First-principles data

DFT-PBEsol run on a-SiO2 terminated by OH at an areal density of 4.1 nm⁻², band of the antisymmetric Si-O stretch of O bonded to two Si (the higher in wavenumber of 2 such; one mode per cell) at the reacting site after the step O-H* + O-SiMe2(NMe2)* → (O)2SiMe2* + HNMe2 (earlier: SiMe2(NMe2)2 binds at O-H and loses NMe2 as HNMe2), 1.5 nm² cell (remark: one small patch, and a learned potential made the glass; the product may have lower forms) finished: mean length of the bonds involved in the stretch = 1.643 Å
vdW-DF2 run on atomic Cl adsorbed on bare TiN(111), ending in Ti, coverage 1.08 per nm² (remark: the same calculation in r2SCAN+rVV10 missed its lab check) finished: electronic adsorption energy ΔE_ads, exothermic negative = -4.97 eV, binding energy relative to ½ Cl2 (negative = more stable than ½ Cl2) = -3.83 eV
HSE06 on r2SCAN geometries run on InGaZnO4 (amorphous, quench rate = 270 K/ps), Ga atom (bonded to 4 O; 3.13 Å from the defect) at interstitial H (charge +1; as a hydroxyl; nearest metals Ga at 2.4 Å, In at 2.6 Å, In at 2.8 Å, Zn at 2.9 Å and Ga at 3.1 Å) (remark: such values missed their lab check; a learned potential made the glass) finished: nuclear quadrupole coupling constant C_Q of ⁷¹Ga = 30.1 MHz
HISS run on amorphous indium gallium zinc oxide (In:Ga:Zn = 4:1:1 in atomic ratio) with interstitial chlorine, at a site where it rests at charge -1 as a chloride ion, with Cl bonded to Zn at 2.43 Å, In at 2.49 Å, In at 2.70 Å, In at 2.97 Å, Fermi level at the conduction band minimum, against ½Cl2 (remark: a learned potential made the glass; not checked against measurements; one site in one model) finished: charged-state formation energy (q = -1) = -0.30 eV
ωB97M-V/SMD//B3LYP-D4 run on second intermediate in the aqueous cleavage of the Si-N bond of Si(OH)3-NH2 (a cluster model of silicon nitride) by OH⁻ with N(CH3)4⁺, 3 further explicit waters, etchant at 1 mol/L, its parts already together, associative path; at this point: adduct finished: Si-N Wiberg bond order (bond to the leaving group) = 0.38, IAO partial charge of the central Si = 1.85 e, IAO-derived partial atomic charge on the N being displaced = -0.76 e
r2SCAN+rVV10 run on bare Si(001)-2×1 surface, reaction AsH3(g) → AsH2* + H* (dissociative adsorption) at the two atoms of one dimer (bare Si and bare Si), 2.36 nm² cell finished: d(As–Si) at the TS (bond formed) = 2.40 Å, d(H–Si) at the TS (bond formed) = 2.14 Å, d(As–H) at the TS (bond cleaved) = 1.64 Å, lower bound on the imaginary frequency of the transition state = 852 cm^-1
r2SCAN with semicore states run on amorphous 2:3:1 indium-gallium-zinc oxide, O atom (bonded to 1 In and 2 Ga at 1.85 to 2.09 Å), defect-free, quenched sample 2 (remark: such values missed their lab check; a learned potential made the glass) finished: oxygen-17 quadrupolar coupling C_Q = 5.04 MHz
transition-state theory on r2SCAN+rVV10 run on a-Al2O3 with an OH site density of 7.2 sites/nm², reaction O-H* + AlMe2(OiPr) → O-AlMe(OiPr)* + CH4 (AlMe2(OiPr) = isopropoxodimethylaluminium) at a full inhibitor layer of aniline (bound by aniline + OH* → C6H6N* + H2O; 4.5 per nm²), 1.11 nm² cell, gas at 10 Pa (remark: not checked against measurements; one patch of a glass that a learned potential made; the slab has a lower form; with estimated vibrations) finished: Arrhenius activation energy referenced to the adsorbed state at 250 °C = 1.13 eV, log10 of the prefactor of the reaction from the adsorbed state in s⁻¹ at 250 °C = 8.4, log10 k_fwd (k_fwd in s⁻¹, adsorbed reactant) at 250 °C = -2.5, log10 of the fraction of impinging molecules that react at 250 °C = -16.1
LAK on r2SCAN geometries run on Ga-Zn-O in the amorphous phase (Ga:Zn at. ratio 1:1), Zn atom (bonded to 3 O; to 4 O without the defect; 2.50 Å from the defect) at an O vacancy (charge 0; the missing O was bonded to 1 Ga and 3 Zn; nearest metals Ga at 1.6 Å, Zn at 1.8 Å, Zn at 2.5 Å, Zn at 2.7 Å and Ga at 3.6 Å) (remark: such values missed their lab check; a learned potential made the glass) finished: ⁶⁷Zn quadrupole coupling constant (C_Q) = 46.8 MHz
DFT (LDA) run on ZrO2, polar orthorhombic phase (Pca21), (001) film at +1% biaxial strain, uniform polarization reversal with the polar and spacer layers swapping roles (remark: not checked against measurements) finished: ferroelectric switching barrier = 44.1 meV per formula unit, Psp (half the switching charge along c) = 53.4 μC cm⁻²
DFT-r2SCAN run on nitrogen-doped polar orthorhombic ZrO2 (space group Pca2_1), N on 3.12% of anion sites, compensating V_O on 1.56% of O sites, stress-free, Zr32O61N2 cell (remark: not checked against measurements) finished: average high-frequency dielectric constant ε∞ = 5.12
ωB97X-D3(BJ) run on gaseous HfCp(NH2)3⁻, doublet, anion of: triamido(cyclopentadienyl)hafnium (remark: the ion is at best metastable) finished: minimum bond angle θ(N–Hf–N) = 81 degrees, maximum N–Hf–N valence angle = 140 degrees
ωB97M-V/SMD//B3LYP-D4 with 12 explicit outer waters run on aqueous equilibrium [LaF5(H2O)]²⁻ ⇌ [LaF5(OH)]³⁻ + H⁺ (remark: this method missed its lab check; the method's mean absolute error on like measurements is 1.6 log units) finished: dissociation constant (pKa, 25 °C) = 12.9, standard Gibbs free energy of reaction at 25 °C = 73.8 kJ/mol
optB88-vdW//rev-vdW-DF2 run on HF(ads) → F(ads) + H(ads) on Mo(110) at 11.6 nm⁻² C precoverage, 1.12 nm² cell (remark: not checked against measurements; the surface itself rearranges; the layer rearranges into a lower form than its reference; an adsorbed state may be short-lived; the layer has a lower arrangement that the search missed; the search may have missed a lower arrangement of the layer; may include a further rebuilding of the surface) finished: reaction energy relative to isolated adsorbed species, without coadsorbate interactions = -1.79 eV
PBE0-D3(BJ) on r2SCAN+rVV10 geometries run on hydrogenated amorphous SiCN with 21 atomic percent hydrogen (simulated as Si46N32C26H28), reaction Si-H + HF → Si-F + H2 of one molecule with one Si-H bond, lowest found in a search over such bonds (remark: barely checked against measurements; the glass is a bond-switching model; this glass's gap and easiest reactions may be those of defects; probably about 0.2 eV too low, to judge by coupled cluster on molecules; a higher saddle may lie on the way) finished: energy of the activated complex relative to the free gas and the bare glass = 0.42 eV
r2SCAN+rVV10 run on SiH4 adsorbed on the clean m-WO3(001) surface, coverage 0.92 per nm², intact (remark: at best metastable, as a reacted form is lower in r2SCAN+rVV10) finished: shortest bond from adsorbate H to surface W = 2.26 Å, largest Δd(Si-H) on adsorption = 0.025 Å
DFT-r2SCAN run on Al substituting for Ir at the Σ5 (310)[001] symmetric tilt grain boundary in CsCl-type IrAl, substituting on the most compressed Ir site, one antisite atom per 0.85 nm² (remark: not checked against measurements) finished: energy change on moving the solute from a substitutional site in bulk IrAl to the segregation site = -0.31 eV
r2SCAN + Boltzmann transport with a constant relaxation time run on hexagonal Ti2GaN (P63/mmc, No. 194), r2SCAN structure (remark: this method missed its lab check on Hall coefficients for a constant mean free path) finished: initial slope dρ_H/dB of the ordinary Hall resistivity for B ∥ a at 295 K (negative if electron-like) = -5.50 ×10⁻¹⁰ m³/C, low-field ordinary Hall coefficient RH at 295 K for B ∥ c = -4.03 ×10⁻¹⁰ m³/C, directionally averaged low-field Hall coefficient R0 at T = 295 K = -5.01 ×10⁻¹⁰ m³/C
BEEF-vdW on rev-vdW-DF2 geometries run on clean tungsten (110) surface, ordered monolayer of the carboxylic acid C12H24O2 (R-COOH → RCOO* + ½ H2, R = undecyl), 4.72 molecules per nm², 1 per cell (remark: not checked against measurements) finished: per-molecule reaction energy ΔEr (from the uncoated surface and gaseous reactant, ΔEr < 0 favorable) = -2.63 eV, work function of the unfunctionalized surface = 5.07 eV
scalar-relativistic LDA run on isolated neutral K–Lu atom pair, lowest electronic state found, relative to the separate atoms (remark: not checked against measurements) finished: potential energy of interaction with the atoms 0.3 Å apart = 7790.6 eV, potential energy of interaction with the atoms 0.35 Å apart = 5187.6 eV, potential energy of interaction with the atoms 0.4 Å apart = 3573.7 eV, potential energy of interaction with the atoms 0.45 Å apart = 2499.3 eV, potential energy of interaction with the atoms 0.5 Å apart = 1779.7 eV, potential energy of interaction with the atoms 0.6 Å apart = 967.8 eV
rev-vdW-DF2 run on IrO3* → IrO2* + O* on Ir(111) (remark: this method puts whole depositions too far uphill) finished: reaction energy relative to isolated adsorbed species, without coadsorbate interactions = -0.89 eV
r2SCAN+rVV10 run on SiHCl3 on clean Si0.5Ge0.5(100), p(2×2) reconstruction with asymmetric (buckled) dimers, coverage 0.82 per nm², intact (remark: one random arrangement of the alloy; at best metastable, as a reacted form is lower in r2SCAN+rVV10) finished: closest-contact distance between adsorbate Cl and surface Si atoms not bonded to each other = 2.99 Å, largest Δd(Si-Cl) on adsorption = 0.029 Å, largest Δd(Si-H) on adsorption = 0.000 Å
ωB97X-D3(BJ) run on gaseous AlMe(OMe)2⁻, doublet, anion of: dimethoxo(methyl)aluminium (remark: the ion is at best metastable) finished: Hirshfeld atomic charge of Al = 0.17 e, Hirshfeld fragment charge of the CH3 ligand = -0.33 e, Hirshfeld charge on each methoxy ligand = -0.42 e, Hirshfeld spin density on Al = 0.73, Hirshfeld spin population on the methyl ligand = 0.09, ρ_spin(Hirshfeld) per OMe ligand = 0.09
ωB97X-D3(BJ) run on gas-phase ligand exchange InCp + AlH3 → InH + AlH2Cp finished: length of the newly formed In–H bond in the first product = 1.84 Å, Mayer bond order of the first product's new indium–hydrogen bond = 0.95, In Hirshfeld charge (first product) = 0.23 e, d(Al–C) of the new bond in the second product = 2.23 Å, Mayer bond order (MBO) of the newly formed Al–C bond in the second product = 1.88, Al Hirshfeld charge (product 2) = 0.40 e
PBEsol on r2SCAN+rVV10 geometries run on defective rutile TiO2 with 2 O substituted by N and 1 additional O atom removed in a cell of 16 formula units, lowest arrangement found, stress-free, space group Cm, the ideal rutile cell's axes a ≤ b (remark: this method missed its lab check) finished: optical dielectric constant ε_opt (E ∥ a) = 7.13, ε∞ (E ∥ b) = 7.13, high-frequency dielectric constant along c = 8.60
HSE06 ΔSCF run on Al2O3 (amorphous) on Ga2O3(-201) (β phase), mean line of the regular Ga atoms inside the β-Ga2O3 in a stack (remark: one small model of the interface; the glass has partly ordered) finished: difference of the Ga 2p binding energy from that of gaseous GaCl3 (the solid's counted from the valence band maximum of β-Ga2O3, and the gas's from the vacuum level) = -11.45 eV
ωB97M-V//r2SCAN+rVV10 run on amorphous HfO2 surface bearing 6.7 OH groups per nm², reaction O-HfCl3* + H2O → O-HfCl2(OH)* + HCl (co-reactant's ligand exchange; following O-H* + HfCl4 → O-HfCl3* + HCl; the grafted Hf is bonded to one O and one OH of the surface), 1.19 nm² cell (remark: r2SCAN+rVV10 missed its lab check on barriers; one patch of a glass that a learned potential made; the barrier may be largely the molecule's release from another site) finished: Ea from the adsorbed state = 1.06 eV, ΔE‡ measured from the infinitely separated reactants = 0.12 eV, activation energy of the reverse reaction starting from an intermediate = 0.17 eV, overall reaction barrier, maximum energy rise from any state to a subsequent state, including product desorption = 1.34 eV
DFT-PBEsol run on pristine Ru(0001), band of the C-C stretch of CH bonded to two C and Ru (the 2nd highest in wavenumber of 4 such; one mode per cell) at the reacting site after the step aniline → NHPh* + H* (aniline dissociates at a bond to H), 1.0 nm² cell (remark: not checked against measurements; the product may have lower forms) finished: infrared band strength per cell for out-of-plane polarisation = 0.4 km/mol
r2SCAN+rVV10 run on otherwise bare GaAs(110), reaction Ga(CH3)2* → GaCH3* + CH3* (decomposition of an adsorbed fragment; the group's CH3 moves to a surface Ga atom that is bonded to its site, and its Ga atom bonds to a surface As atom that is two bonds from its site) at two bonded surface atoms (Ga-CH3 and As-Ga(CH3)2), 1.35 nm² cell finished: C-Ga bond length of the newly formed bond in the product = 1.97 Å, Ga-As bond length of the newly formed bond in the product = 2.50 Å
TASK on r2SCAN geometries run on Ge (Fd-3m) doped with 0.463 at.% substitutional In (2.0×10²⁰ cm⁻³), periodic array of neutral dopants, at the undoped r2SCAN lattice, no spin-orbit coupling, conduction band edge taken at L (remark: the same calculation in HSE06 missed its lab check) finished: Burstein–Moss shift ΔEBM (undoped host, rigid bands, same hole concentration) = 0.332 eV, rigid-band optical mass of the undoped host at the same hole density = 0.238 m₀, unscreened free-carrier plasma energy from rigid emptying of the undoped host's valence bands to the same hole concentration = 1.08 eV
DFT-PBEsol run on wurtzite GaN alloyed with Zn and W at 6.25% and 2.08% of the cation sites, respectively, stress-free, one quasi-random Ga44Zn3WN48 cell (remark: not checked against measurements) finished: thickness-mode electromechanical coupling coefficient kt² = 1.4 %
DD-RSH-CAM run on alpha-silicon nitride, palladium interstitial (remark: a lower state may be missing; this method missed its lab check on levels) finished: photoluminescence linewidth at room temperature for recombination of a conduction-band electron with the defect in charge state +1 = 0.64 eV